Within B3LYP-D4/C-PCM, the third transition state in the aqueous cleavage of the Si-O bond of Si(OH)2F-OSiH3 (a cluster model of SiO2) by water (3 further explicit waters, in pure water, associative path; at this point: H transfer) is found to have a Si(central)–O(leaving) bond length of 1.823 Å and an imaginary frequency magnitude of 529 cm⁻¹.
Within CCSD(T)//ωB97X-D3(BJ), the TaH + Cl⁻ channel of DEA to gaseous TaHCl (remark: not checked against measurements; includes a large, rough spin-orbit shift; a ground state's spin is unsure) is found to have a 0 K thermochemical limit for the reaction of 1.19 eV.
a short-circuited IrO<sub>2</sub>(101)/AlN(0001)/IrO<sub>2</sub>(101) capacitor with a wurtzite film and O-terminated electrodes (8 cation planes thick, rutile IrO2 strained to fit the film, single domain) was studied in LDA on r2SCAN+rVV10 geometries (remark: not checked against measurements; an electrode reconstructed; an interface reacted), where its out-of-plane electric field in the film (negative when opposite to the polarization) equals -1.9 MV/cm.
Within r2SCAN on HSE06 geometries, As replacing N (As<sub>N</sub>) in β-Si<sub>3</sub>N<sub>4</sub> (charge +1, spin 1/2, on the N site with 3 Si at a mean 1.73 Å, about C3h symmetry, nucleus: Si with 4 N at 1.73 to 1.77 Å, 3.38 Å from the atom with the most spin, mean of 6 alike) (remark: this charge is never the stable one; the isotropic part lacks core polarization) is found to have a ²⁹Si a<sub>iso</sub> of 2.63 MHz and an axial spin-dipolar term b of the ²⁹Si A-tensor (A∥ = a<sub>iso</sub> + 2b) of -0.50 MHz.